the dissociation of adsorbed NH into H and N adatoms on Si-terminated IrSi(011) (lattice constants b < a < c) was studied in harmonic transition-state theory on RPBE//rev-vdW-DF2, where its 200 °C forward rate constant, log10(k/s⁻¹) equals -2.3, its 300 °C forward rate constant, log10(k/s⁻¹) equals 0.4, its 400 °C forward rate constant, log10(k/s⁻¹) equals 2.3 and its lg(k_rev/s⁻¹) at 300 °C, site-normalised, unit coverages equals 6.3.

the dissociation of adsorbed CH2OH into adsorbed CHOH and H on Rh(211) was studied in harmonic transition-state theory on optB88-vdW//rev-vdW-DF2 (remark: the same calculation in rev-vdW-DF2 missed its lab check on barriers), where its 200 °C forward rate constant, log10(k/s⁻¹) equals 11.0, its 300 °C forward rate constant, log10(k/s⁻¹) equals 11.4, its 400 °C forward rate constant, log10(k/s⁻¹) equals 11.7 and its lg(k_rev/s⁻¹) at 300 °C, site-normalised, unit coverages equals 7.2.

Within harmonic transition-state theory on rev-vdW-DF2, scission of CH3F* into CH3* and F* on the (011) face of PtSi terminated by Si (axes b < a < c) (remark: this method missed its lab check on barriers) is found to have a 200 °C forward rate constant, log10(k/s⁻¹) of 8.7, a 300 °C forward rate constant, log10(k/s⁻¹) of 9.2, a 400 °C forward rate constant, log10(k/s⁻¹) of 9.6, a lg(k_rev/s⁻¹) at 300 °C, site-normalised, unit coverages of -17.9 and a reactive sticking coefficient at 300 °C (log10) of -3.1.

Mo(321): BHOC(CH3)(CHC(CH3)(O))* -> BOC(CH3)(CHC(CH3)(O))* + H* was studied in harmonic transition-state theory on RPBE//rev-vdW-DF2, where its 200 °C forward rate constant, log10(k/s⁻¹) equals 11.8, its 300 °C forward rate constant, log10(k/s⁻¹) equals 12.1, its 400 °C forward rate constant, log10(k/s⁻¹) equals 12.3 and its lg(k_rev/s⁻¹) at 300 °C, site-normalised, unit coverages equals 10.8.